## interstitial nitrogen just below the Co/Si-terminated (100) surface of CoSi, 1.3 N atoms/nm², lowest-energy site 2.15–4.3 Å below the surface
BEEF-vdW on rescaled rev-vdW-DF2 geometries results
remark: the same calculation in rev-vdW-DF2 missed its lab check on pure metals; the clean slab may be magnetic
absorption energy (N taken from gaseous NH3 minus 3/2 H2, negative if exothermic): 3.31 eV

## subsurface interstitial P under the Pd(111) surface, 1.7 P atoms/nm², most stable site up to 2.15 Å deep
rev-vdW-DF2 results
remark: this method missed its lab check on pure metals
absorption energy (P taken from gaseous PH3 minus 3/2 H2, negative if exothermic): -2.13 eV
energy relative to P on the surface: -0.10 eV

## interstitial H atom beneath the NiAl(100) surface with Al termination, 1.5 H atoms/nm², lowest-energy site 2.15–4.3 Å below the surface
BEEF-vdW on rescaled rev-vdW-DF2 geometries results
remark: the same calculation in rev-vdW-DF2 missed its lab check on pure metals; the clean slab may be magnetic
absorption energy (H taken from gaseous ½ H2, negative if exothermic): 0.98 eV

## subsurface C interstitial in Mo(100), most stable subsurface site within 2.15 Å of the surface, 1.3 C per nm²
BEEF-vdW on rescaled rev-vdW-DF2 geometries results
remark: the same calculation in rev-vdW-DF2 missed its lab check on pure metals
absorption energy (C taken from gaseous CH4 minus 2 H2, negative if exothermic): 1.64 eV
energy relative to C on the surface: 1.75 eV

## interstitial chlorine just below the Co/Si-terminated (110) surface of CoSi₂, 1.2 Cl atoms/nm², lowest-energy site 2.15–4.3 Å below the surface
r2SCAN+rVV10 on rescaled rev-vdW-DF2 geometries results
remark: the same calculation in rev-vdW-DF2 missed its lab check on pure metals; metastable, as a structure with a displaced host atom lies over 1 eV lower
absorption energy (Cl taken from gaseous HCl minus ½ H2, negative if exothermic): 5.33 eV
energy relative to Cl on the surface: 6.49 eV

## interstitial Cl atom beneath the IrSi(011) surface with Si termination, axes b < a < c, 1.3 Cl atoms/nm², most stable site 2.15 to 4.3 Å deep
BEEF-vdW on rescaled rev-vdW-DF2 geometries results
remark: the same calculation in rev-vdW-DF2 missed its lab check on pure metals; a whole plane shifted sideways, so it may depend on the slab's size; metastable, as a structure with a displaced host atom lies lower
absorption energy (Cl taken from gaseous HCl minus ½ H2, negative if exothermic): 4.98 eV
energy relative to Cl on the surface: 6.33 eV

## S in a subsurface interstitial site of stepped Rh(211), most stable subsurface site within 2.15 Å of the surface, 1.4 S per nm²
RPBE on rescaled rev-vdW-DF2 geometries results
remark: the same calculation in rev-vdW-DF2 missed its lab check on pure metals; a host atom moved far off its site
absorption energy (S taken from gaseous H2S minus H2, negative if exothermic): 0.41 eV
energy relative to S on the surface: 2.44 eV

## interstitial O in the subsurface region of the Mo/Si-terminated tetragonal MoSi₂(110) surface, most stable subsurface site within 2.15 Å of the surface, 1.9 O per nm²
rev-vdW-DF2 results
remark: this method missed its lab check on pure metals; a host atom moved far off its site
absorption energy (O taken from gaseous H2O minus H2, negative if exothermic): 1.11 eV
energy relative to O on the surface: 2.15 eV

## C occupying an interstitial site under the Ni-terminated (100) surface of delta-Ni₂Si, axes b < a < c, 1.9 C atoms/nm², most stable site 2.15 to 4.3 Å deep
rev-vdW-DF2 results
remark: this method missed its lab check on pure metals; the clean slab may be magnetic
absorption energy (C taken from gaseous CH4 minus 2 H2, negative if exothermic): 3.68 eV

## subsurface interstitial B under the Al-terminated Al3Ti(110) surface, 1.4 B atoms/nm², most stable site 2.15 to 5 Å deep
BEEF-vdW on rescaled rev-vdW-DF2 geometries results
remark: the same calculation in rev-vdW-DF2 missed its lab check on pure metals
absorption energy (B taken from gaseous BH3 minus 3/2 H2, negative if exothermic): -0.03 eV
energy relative to B on the surface: -0.48 eV

## interstitial Cl atom beneath the TaSi₂(10-12) surface with Si termination, most stable subsurface site within 2.15 Å of the surface, 1.0 Cl per nm²
r2SCAN+rVV10 on rescaled rev-vdW-DF2 geometries results
remark: the same calculation in rev-vdW-DF2 missed its lab check on pure metals; a host atom moved far off its site; metastable, as a structure with a displaced host atom lies over 1 eV lower
absorption energy (Cl taken from gaseous HCl minus ½ H2, negative if exothermic): 5.73 eV